At the r2SCAN level, Rh on Zr's site in amorphous Ru50Zr50 (mean over sites) (remark: not checked against measurements; a learned potential made the glass; some hops end in hardly any well; only 1 site gave a value; sites were chosen for an easy hop of the host's atom) shows a jump barrier into an adjacent zirconium vacancy of 0.39 eV.
According to ωB97M-V//ωB97X-D3(BJ), gaseous InH2(OiPr) (name: dihydrido(isopropoxo)indium) has an energy change of the cation on relaxation from the neutral geometry of -0.73 eV and a change in anion energy upon geometry optimization from the neutral structure of -0.56 eV.
At the transition-state theory on r2SCAN+rVV10 level, a single W adatom on Cu(100) under 3% of biaxial tension (remark: not checked against measurements; the adatom is metastable, as it's lower once it enters or rearranges the surface; functionals disagree on its spin) shows a Γ$_{hop}$ per path in the easiest direction at 25 °C of 0.89 s⁻¹, a Γ$_{hop}$ per path in the easiest direction at 100 °C of 280 s⁻¹, a Γ$_{hop}$ per path in the easiest direction at 250 °C of 190000 s⁻¹ and a Γ$_{hop}$ per path in the easiest direction at 400 °C of 7.3e+06 s⁻¹.
According to PBEsol + defect scattering theory, Ca on a lattice site in Nb (Im-3m, #229) has a residual resistivity per atomic percent in the dilute limit of 5.03 μΩ cm per at.%.
According to optB88-vdW//r2SCAN+rVV10, the reaction SiMe2(nBu)(NMe2) → C8H20NSi* + H* (by C-H scission; SiMe2(nBu)(NMe2) = butyl(dimethylamino)dimethylsilane) on clean (0001) surface of ruthenium (1.01 nm² of surface per supercell) (remark: r2SCAN+rVV10 missed its lab check on barriers; crowded by its periodic images) has a reaction barrier from the adsorbed state of 0.45 eV and an energy of the transition state with respect to the separated reactants of -1.07 eV.
According to rev-vdW-DF2//r2SCAN+rVV10, an inhibitor layer of butanethiol (bound by BuSH + NH2* → C4H9S* + NH3) on Si(100)-(2×1), with one NH2 and one H on each dimer, and every NH2 on the same side of the row (1.18 nm² cell) (remark: r2SCAN+rVV10 missed its lab check on layers' densities and losses; this layer may not form) has a saturation density of molecules, until sites are exhausted or further molecules bind over 0.5 eV more weakly than the first of 3.4 molecules per nm².
At the ωB97X-D3(BJ) level, the homogeneous gas-phase protolytic reaction between InF$_{3}$ and CH$_{3}$OH producing In(CH$_{3}$O)F$_{2}$ and HF shows an In-O bond length in the first product (bond formed by the reaction) of 1.95 Å, a MBO(In–O) for the new bond in the first product of 1.02, a charge on In in the first product from Hirshfeld population analysis of 0.92 e, a length of the new hydrogen–fluorine bond in the second reaction product of 0.93 Å and a Mayer bond order of the second product's new hydrogen–fluorine bond of 0.97.
At the ωB97M-V//ωB97X-D3(BJ) level, the gas-phase ligand exchange Ir(acac)(cod) + Si2H6 → IrH(cod) + CH3C(O)CHC(CH3)OSiH2SiH3 (acac: acetylacetonate, cod: 1,5-cyclooctadiene) (remark: not checked against measurements) shows a 298 K enthalpy of the transition structure for elementary step 2 of 2 on the singlet PES relative to infinitely separated reactants of 68.4 kJ mol⁻¹.
At the r2SCAN on HSE06 geometries level, O on C's site next to interstitial O in 4H-SiC (P63mc) (4H polytype, charge +1, spin 1/2, on the hexagonal site of C, about Cs symmetry) (remark: this charge is never the stable one) shows a total carbon spin population of 0.20 electrons, a total oxygen spin population of 0.12 electrons and a total silicon spin population of 0.68 electrons.
At the ωB97M-V//r2SCAN+rVV10 level, the reaction O-H* + Ru(EtCp)2 → O-Ru(EtCp)* + EtCpH (Ru(EtCp)2 = bis(ethylcyclopentadienyl)ruthenium) on amorphous Si2N2O with 1.7 NH2, 3.4 OH and 3.4 NH per nm² (1.18 nm² cell) (remark: r2SCAN+rVV10 missed its lab check on barriers; its edge-sharing tetrahedra may be unusually reactive; one patch of a glass that a learned potential made; the slab has a lower form) shows a reaction barrier from the adsorbed state of 2.50 eV and an energy of the transition state with respect to the separated reactants of 1.44 eV.
At the transition-state theory on optB88-vdW//r2SCAN+rVV10 level, MoCl5 adsorbed on a full inhibitor layer of benzaldehyde (bound by benzaldehyde → C7H5O* + ½ H2; 2.0 per nm²) on bare Mo(110) (1.54 nm² cell) (remark: not checked against measurements; with estimated vibrations) shows an activation energy of non-dissociative desorption at 400 °C (Arrhenius) of 2.29 eV, a log10 of the rate coefficient for molecular desorption in s⁻¹ at 250 °C of -4.1, a log10 of the rate coefficient for molecular desorption in s⁻¹ at 400 °C of 0.9 and a log10 of the rate coefficient for molecular desorption in s⁻¹ at 550 °C of 4.0.
According to r2SCAN on r2SCAN+rVV10 geometries, the reaction Hf-O + H2O → Hf-OH + H-O of one molecule with one Hf-O bond in amorphous HfAl2O5 (at one 3.89 Å bond picked for a low transition state and for a low product, with the attacked Hf bonded to 6 O, and the leaving O to 1 Al and 2 Hf at angles of 64°, 67° and 134° to the bond) (remark: the same calculation in r2SCAN+rVV10 missed its lab check on reaction energies; a learned potential made the glass; other bonds change too; the search is unsure in glasses with a metal; the molecule falls apart with next to no barrier; the attacked bond doesn't fully break; counted from a lower form of the glass) has an overall reaction energy from the free gas molecule and guest-free glass to the product (negative if downhill) of -1.20 eV.
At the LDA level, magnesium- and fluorine-doped TiO$_{2}$ anatase (1 Mg in place of titanium and 2 F in place of oxygen in 16 formula units) (most stable of the configurations tested, unstressed C2 structure, axes as in ideal anatase with a ≤ b, single-domain constant-strain values at 0 K) (remark: the same calculation in r2SCAN+rVV10 missed its lab check) shows a mean static relative permittivity of 41.9, a static dielectric constant along a of 50.9, an ε$_{b}$(0) of 50.9 and a c-axis static κ of 23.9.
According to r2SCAN with semicore states, an O atom (bonded to 2 In, 1 Ga and 1 Zn at 1.86 to 2.39 Å) in amorphous 2:3:1 indium-gallium-zinc oxide (quenched sample no. 1, free of defects) (remark: such values missed their lab check; a learned potential made the glass; the sign means little, as η is near 1) has a C_Q (e²qQ/h) of ¹⁷O of -2.80 MHz.
At the HSE06 level, substitutional Co on the Ge site in argutite (GeO$_{2}$) (most stable geometry for each charge state) (remark: the supercell may bias an open shell's anisotropy; not checked against measurements) shows a formation energy change ΔE$_{form}$ of the defect in charge state 0 for a -1.5% hydrostatic change in cell volume of -53 meV, a formation energy change ΔE$_{form}$ of the defect in charge state 0 for a +1.5% hydrostatic change in cell volume of 50 meV, a formation enthalpy change of the defect in charge state 0 with -2% equibiaxial strain in the (001) plane of -128 meV, a formation enthalpy change of the defect in charge state 0 with +2% equibiaxial strain in the (001) plane of 116 meV, a strain-induced shift in formation energy for charge state q = 0, uniaxial stress along [100], ε = -1% of -17 meV and a strain-induced shift in formation energy for charge state q = 0, uniaxial stress along [100], ε = +1% of 16 meV.
At the r2SCAN+rVV10 level, an O vacancy near the interface of HfO2/SiO2 on Si(110) (1.9 Å into the amorphous SiO2 from interface 1, the upper (110) face of Si against SiO2, total charge 0, reaction: Si-Si + H2 → Si-H + H-Si) (remark: one path at one site in one model; not checked against measurements) shows an E$_{a}$,fwd of 1.72 eV, a reverse barrier of 2.20 eV and a ΔE$_{rxn}$ of -0.48 eV.